Calculated properties

* LaAu2Ag2 (I4/mmm), (100) facet, 4.0-Å-thick slab: DFT (PBEsol) surface energy 1.14 J/m²